First-principles data

Compound  System  Functional  Remark  Arrhenius activation energy of desorption of the gaseous product (250 °C) [eV]  Log10 of the prefactor of desorption of the gaseous product in s⁻¹ (250 °C)  Log10 of the rate constant of desorption of the gaseous product in s⁻¹ (250 °C)
a-HfO<sub>2</sub> slab with 6.7 surface OH per nm²  reaction OH* + aniline → NHPh* + H2O, 1.19 nm² cell, gas at 10 Pa  transition-state theory on r2SCAN+rVV10  not checked against measurements; one patch of a glass that a learned potential made  0.56  16.3  10.9
methylated amorphous SiO2 (a model of SiOCH), with 2.8 Si-CH3 and 1.4 OH per nm²  reaction O-H* + HfCp2Cl2 → O-Hf(C5H5)2Cl* + HCl (HfCp2Cl2 = dichlorobis(cyclopentadienyl)hafnium), 1.45 nm² cell, gas at 10 Pa  transition-state theory on r2SCAN+rVV10  not checked against measurements; one patch of a glass that a learned potential made; the slab may have a lower form  0.37  15.3  11.7